First-principles data

interstitial O near the interface of SiO2 with the polar 4H-SiC faces, (0001) and (000-1), 0.6 Å into the amorphous SiO2 from interface 2, the C face, (000-1), of 4H-SiC against SiO2, bonded to 1 C + 2 Si at charge +2, bonded to 2 Si at charge -2 by HSE06 (remark: one site in one model; this method missed its lab check) => effective electron correlation energy, U_eff, of the defect in charge state 0 4.06 eV, effective electron correlation energy, U_eff, of the defect in charge state -1 -0.42 eV
Mo_Si near the amorphous SiO2/MoS2 monolayer heterointerface, a-SiO2 side, 6.9 Å from interface 2, site with 4 O nearest neighbors by r2SCAN+rVV10 (remark: one site in one model; includes a wider rearrangement of the stack; the same calculation in HSE06 missed its lab check) => effective electron correlation energy, U_eff, of the defect in charge state 0 2.58 eV
N vacancy near the interface of SiO2 on Si3N4 (model 2), a-Si3N4 side, 4.9 Å from interface 2, site with 3 Si nearest neighbors by HISS (remark: one site in one model; the carrier is trapped on other atoms nearby; its rebonding leaves an atom further out short of a bond; not converged with the cell's size; the same calculation in HSE06 missed its lab check) => effective electron correlation energy, U_eff, of the defect in charge state +1 1.96 eV
substitutional N on an O site near the amorphous HfO2/amorphous InGaZn4O7 interface, 4.0 Å from interface 2 in a-InGaZn4O7, coordinated by 1 Ga and 2 Zn by HSE06 (remark: one site in one model; includes a wider rearrangement of the stack; not converged with the cell's size; an unsure charge correction; this method missed its lab check) => effective electron correlation energy, U_eff, of the defect in charge state +4 -0.34 eV
V_N near the Al0.5Ga0.5N/GaN(0001) interface, with the Al0.5Ga0.5N pseudomorphic, interface 2 (N-polar (000-1) GaN vs Al0.5Ga0.5N), 1.5 Å into Al0.5Ga0.5N, NN: 2 Al + 2 Ga by TASK (remark: one site in one model; the same calculation in HSE06 missed its lab check) => effective electron correlation energy, U_eff, of the defect in charge state +2 -0.20 eV, effective electron correlation energy, U_eff, of the defect in charge state +1 3.01 eV, effective electron correlation energy, U_eff, of the defect in charge state 0 0.29 eV
In vacancy near the interface of Al2O3 on In-terminated InP(001), distance into InP from interface 1 of 1.2 Å, interface 1 being the upper (001) face of InP with cation termination, against Al2O3, neighbours 2 O + 2 P by TASK (remark: one site in one model; the same calculation in HSE06 missed its lab check) => effective electron correlation energy, U_eff, of the defect in charge state -2 -0.05 eV
near-interface V_Si in the HfO2/SiO2/Si(001) gate stack, in Si, 7.2 Å from interface 1 (upper Si(001) face in contact with SiO2), site coordinated by 4 Si by HISS (remark: one site in one model; a nearby site is lower; a lower state of another sort isn't counted; the defect moves or rebonds away from this site; the same calculation in HSE06 missed its lab check) => effective electron correlation energy, U_eff, of the defect in charge state 0 0.14 eV, effective electron correlation energy, U_eff, of the defect in charge state -1 0.65 eV
an In vacancy near the interface of Al2O3 on cation-terminated In0.5Ga0.5As(001), 9.3 Å into the In0.5Ga0.5As from interface 2, the lower cation-terminated (001) face of In0.5Ga0.5As against Al2O3, at a site bonded to 4 As by HSE06 (remark: one site in one model; the defect moves or rebonds away from this site; this method missed its lab check) => effective electron correlation energy, U_eff, of the defect in charge state +2 -0.60 eV